crystal & symmetry & case & method & remark & result \\
\hline
ScAl & Pm-3m, No. 221 & Ar_{i}, ground-state configuration, 2 Al and 4 Sc around Ar, matrix Al forced out of lattice positions & DFT-r2SCAN & rough, from a coarse k-mesh & Ω_rel 29.3 Å^3 \\
monoclinic Ga2O3 & - & (Fe_{Ga}–F_{O}) defect complex, charge 0, spin 2, on the O site with 3 Ga at a mean 1.91 Å and the Ga site with 6 O at a mean 2.00 Å, about C1 symmetry, nucleus: O with 2 Ga at 1.81 to 1.82 Å and 1 Fe at 1.98 Å, 1.98 Å from the atom with the most spin & DD-PBE0 on HSE06 geometries & - & ¹⁷O hyperfine coupling (Axx + Ayy + Azz)/3 -12.2 MHz; ¹⁷O dipolar hyperfine coupling T (A∥ = a_iso + 2T) -1.07 MHz; ¹⁷O quadrupolar coupling constant CQ 5.92 MHz; integrated spin magnetization in the atom's Voronoi volume 0.061 electrons \\
rhombohedral YOF & R-3m, No. 166 & Ar_{i} & DD-RSH-CAM & a lower state may be missing; the carriers may be the host's own; a charge may not be stable; this method missed its lab check on levels & zero-phonon energy for electron capture at a centre of charge +1 6.47 eV; E_rel (e⁻ capture at q = +1) 1.76 eV; mean phonon energy ħω for electron capture at q = +1 49 meV; lower-bound estimate of the Huang–Rhys parameter S for electron trapping in charge state +1 35.7; classical ΔEb for nonradiative electron capture at charge +1 3.17 eV; emission peak energy for radiative electron capture in charge state +1 4.71 eV \\
O vacancy in the near-interface region of SiO2 on polar-face GaN & - & 1.2 Å into the amorphous SiO2 from interface 1, the Ga face, (0001), of GaN against SiO2, total charge 0, reaction: the O vacancy + H2 → 2 H on its cations & HSE06 + transition-state theory with a kT/h prefactor & one path at one site in one model; not checked against measurements & lg(kf/s⁻¹), ZPE-corrected, at 125 °C -8.0; lg(kf/s⁻¹), ZPE-corrected, at 400 °C 0.8; log10 kr (s⁻¹, ZPE-corrected, T = 125 °C) -19.2; log10 kr (s⁻¹, ZPE-corrected, T = 400 °C) -5.8 \\
gas-phase protolysis Ru(MeCp)2 + N2H4 → Ru(NH2NH)(MeCp) + MeCpH & - & MeCpH: 1-methylcyclopentadiene & ωB97X-D3(BJ) & - & activation entropy ΔS‡ at 298 K and 1 bar for the singlet pathway from isolated reactants -171.2 J/(mol K); zero-point energy correction to the activation enthalpy from separated reactants (singlet pathway) -9.8 kJ mol⁻¹ \\
theta-Al2O3 & C2/m & La migration by the interstitial mechanism, path: the lowest for long-range travel along one line, charge +3 & DFT-HSE06 & a rival form or path lies close; not checked against measurements & migration volume ΔVm = ∂Em/∂P 7.1 Å^3; dE_m/dε for in-plane biaxial strain, (001) plane (ε > 0 in tension) -118 meV/%; strain derivative of the migration barrier for uniaxial stress along [100] (tensile strain positive) -185 meV/% \\
Pbcn-phase Hf0.5Zr0.5O2 with Ca and Ta substituting 3.12% and 6.25% of the cations, respectively & - & relaxed lattice parameters and positions (zero stress), one Zr15Hf14Ta2CaO64 SQS, no configurational averaging & r2SCAN+rVV10 & - & volume per cation 36.73 Å^3 \\
F_O defect in a-In-Ga-Zn-O with a cation ratio of In:Ga:Zn = 3:1:1 & - & at an O site with original In–O bond lengths of 2.12, 2.24, 2.34 and 2.37 Å & DFT-r2SCAN & a learned potential made the glass; not checked against measurements; one site in one model; includes a lasting rearrangement of the glass & Fermi level, counted upwards from the conduction band minimum, at which the ion takes two electrons and parts into a neutral O vacancy and a distant ion (charge +1) 1.10 eV \\
reaction Ir(acac)(CO)2* → Ir(CO)2* + acac* on Ir(211) precovered with 1.6 acac per nm² & - & 1.82 nm² cell, acac: acetylacetonate & optB88-vdW//rev-vdW-DF2 & the same calculation in rev-vdW-DF2 missed its lab check on clean surfaces' barriers; the layer rearranges into a higher form than its reference, and a lower one may exist; the layer has a lower arrangement that the search missed; the barrier may be too high, as the path starts above the reactants' lowest state; the search may have missed a lower arrangement of the layer & activation barrier relative to the adsorbed reactant 0.40 eV \\
interstitial H atom in the vicinity of the a-La2O3/a-SiO2 interface & - & 3.5 Å inside a-SiO2 from interface 2, coordinated by 1 O (q = +1) or 1 Si (q = -1) & TASK & one site in one model; includes a wider rearrangement of the stack; its depth differs with its charge; the same calculation in HSE06 missed its lab check & effective electron correlation energy, U_eff, of the defect in charge state 0 -2.95 eV \\
cubic Sc2O3 & Ia-3 & vacancy of Sc next to interstitial H, charge 0, C1 symmetry, local vibrational mode: the 4th highest of 4, a bend or wag of H across its bond to O & DFT-r2SCAN & may lie within the host's longitudinal optical band & proportion of the vibrational mode's kinetic energy localised on the hydrogen of the defect 0.59; mode kinetic energy fraction on O at 0.98 Å from the defect's H 0.07; kinetic energy distribution (KED) fraction for one oxygen atom in the vicinity of the defect 0.04; angle between ⟨100⟩ and the displacement of the defect H atom 24 ° \\
zircon-type ZrSiO4 & - & (Y_{Zr}–La_{Zr}) defect complex, most favourable atomic arrangement for each defect charge & DFT-HSE06 & not checked against measurements & E(−/0) - E_VBM 0.46 eV; ∂(ε(0/-1) − E_VBM)/∂P -3 meV/GPa; pressure coefficient of the (0/-1) transition level relative to the conduction band, as depth below the CBM 31 meV/GPa \\
(110) surface of germanium with every outermost atom terminated by a single hydrogen atom & - & etch step (*Ge)(*GeH)2Ge• + CH3F(g) → (*Ge)(*GeH)2GeF + CH3(g) (the dangling bond taking F from CH3F), 1.36 nm² surface cell & HSE06-D3(BJ)//r2SCAN+rVV10 with a CCSD(T) cluster correction & not checked against measurements & E_ads of the reactant (negative if bound) -0.15 eV; ΔE (separated reactants → separated products) -0.01 eV; E(adsorbed products) − E(separated reactants) -0.14 eV; E_des of the gaseous product 0.13 eV \\
t-HfO2 (space group P42/nmc) with 3.12% Sr on cation sites, 1.56% compensating V_O and 1.56% uncompensated V_O, each per O site & - & relaxed lattice parameters and positions (zero stress), one Hf31SrO62 SQS, no configurational averaging & DFT-PBEsol & the same calculation in r2SCAN+rVV10 missed its lab check; the tetragonal cell is distorted, and is tetragonal only on average & εr^S (static, mean) 29.4; lowest principal static κ at fixed strain 22.7; intermediate principal component of the static permittivity tensor (clamped) 31.6; largest eigenvalue of the static dielectric tensor at fixed strain 33.8 \\
IrSi & Pnma & Ru migration by the interstitial mechanism, axes b < a < c & PBEsol on r2SCAN geometries & not checked against measurements & migration barrier Em (∥ [010]) 1.80 eV; activation energy for migration in three dimensions 2.59 eV; transition-state solution energy of Ru, highest saddle, vs. elemental bulk Ru 4.14 eV \\
amorphous In-Ga-O with In:Ga = 2:1 & - & In atom (bonded to 5 O and 1 H; to 6 O without the defect; 2.19 Å from the defect) at interstitial H (charge -1; as H on metal; nearest metals Ga at 1.7 Å, In at 2.2 Å, In at 2.8 Å, Ga at 2.9 Å and Ga at 3.1 Å) & DFT-r2SCAN & such values missed their lab check, which had only other elements; a learned potential made the glass; the structure isn't a minimum in HSE06; usually not the lowest form at this charge & ¹¹⁵In quadrupolar coupling constant C_Q -320 MHz; asymmetry parameter of the nuclear quadrupole interaction 0.76 \\
hydroxylated monoclinic HfO2(-111), with 2.3 terminal OH and 2.3 bridging OH per nm² & - & surface Hf atom (bonded to 7 O; 1.6 Å below the adsorbate-free surface's top heavy atom) beside intact adsorbed SiH2(NMe2)2, coverage 0.76 per nm² & r2SCAN+rVV10 & a bond of the surface opens & minimum bond distance r_min(Hf–O) 2.01 Å; distance from Hf to its farthest bonded O neighbor 2.26 Å \\
β-Si3N4(0001) (NH2: 6.0 nm⁻², NH: 6.0 nm⁻²) & - & band of the antisymmetric N-H stretch of NH2 bonded to Hf (the lower in wavenumber of 2 such; one mode per cell) at the reacting site after the step N-HfCl2(NH2)* + NH3 → N-HfCl(NH2)2* + HCl (earlier: HfCl4 binds at N-H and loses Cl as HCl, then NH3 replaces the grafted group's Cl with NH2, releasing HCl), cell area 1.5 nm² & r2SCAN+rVV10 & such values missed their lab check in r2SCAN+rVV10; the product may have lower forms & ν̃_harm 3501 cm^-1; ν_anh (Morse estimate) 3343 cm^-1; harmonic freq. (deuterated, H → D) 2574 cm^-1 \\
bare θ-TaN(0001), ending in Ta & - & surface Ta atom (bonded to 3 N, and to O of the adsorbate; level with the adsorbate-free surface's top heavy atom) beside reacted MeOH (split into CH3O (on Ta) and H (on Ta)), coverage 1.12 per nm² & r2SCAN ΔSCF on r2SCAN+rVV10 geometries & its lab check passed, but had no case like this; the surface is metastable, as it has a lower form; other products may be lower & Ta 4f7/2 binding energy shift relative to the substrate peak -0.63 eV; Ta 4f7/2 core-level shift excluding final-state screening, relative to the same line of the substrate -0.20 eV; screening component of the substrate-referenced tantalum 4f7/2 binding-energy shift -0.43 eV \\
amorphous 3:1:2 indium-gallium-zinc oxide & - & O atom (bonded to 3 In and 1 Ga; 3.06 Å from the defect) at an O vacancy holding one H (charge -1; as H on metal; the missing O was bonded to 1 In and 2 Zn; nearest metals Zn at 1.8 Å, Zn at 2.0 Å, In at 2.1 Å, In at 3.3 Å and Ga at 3.4 Å) & HSE06 on r2SCAN geometries & such values missed their lab check; a learned potential made the glass; it may ionize in a larger cell; metals trap two of the electrons, and in HSE06 such forms are almost never as stable as charge +1 & ¹⁷O QCC (C_Q) 3.03 MHz \\
amorphous 1:4:1 indium-gallium-zinc oxide & - & O atom (bonded to 1 In, 1 Ga and 1 Zn at 1.81 to 2.01 Å), pristine, quenched model 3 & HSE06 on r2SCAN geometries & such values missed their lab check; a learned potential made the glass & ¹⁷O QCC (C_Q) 5.49 MHz \\
α-cristobalite SiO2(101) at a hydroxyl coverage of 4.9 nm⁻² (one OH per silanol Si) & - & reaction O-B(NMe2)2* + H2O → O-B(NMe2)(OH)* + HNMe2 (co-reactant's ligand exchange; following O-H* + B(NMe2)3 → O-B(NMe2)2* + HNMe2; the grafted B is bonded to one O of the surface), 1.63 nm² supercell & transition-state theory on rev-vdW-DF2//r2SCAN+rVV10 & r2SCAN+rVV10 missed its lab check on barriers; a lower path may exist & log10 of the number of barrier crossings per second per free site from the gas at 1 Torr and 100 °C 0.3; log10 of the number of barrier crossings per second per free site from the gas at 1 Torr and 200 °C 0.6; log10 of the number of barrier crossings per second per free site from the gas at 1 Torr and 300 °C 0.8; log10 of the number of barrier crossings per second per free site from the gas at 1 Torr and 400 °C 0.9; log10 of the rate constant (s⁻¹) for reaction from the adsorbed state at 100 °C 2.0; log10 of the rate constant (s⁻¹) for reaction from the adsorbed state at 200 °C 4.2 \\
wurtzite AlN with Gd replacing Al at the 180° domain wall on (10-10) & - & zigzag inversion domain boundary (IDB*), charge state q = 0, one defect per 185 Å² of wall & PBEsol on r2SCAN+rVV10 geometries & not checked against measurements & defect–domain-wall binding energy (positive = attractive) 0.055 eV; absolute value of the defect energy difference between the two domains 0.000 eV \\
product complex formed when InCl3 exchanges ligands with Al(N(CH3)2)3 in the gas phase, giving In(N(CH3)2)Cl2 and Al(N(CH3)2)2Cl & - & singlet state & ωB97X-D3(BJ) & - & S_rel (298 K, 1 bar, separated reactants as zero) -200.0 J/(mol K); indium–nitrogen interatomic distance for the additional bond joining the reactants 2.17 Å; Mayer bond order of the additional In–N bond between the two reactants 0.53; sum of Hirshfeld charges on the atoms of the first reactant -0.20 e \\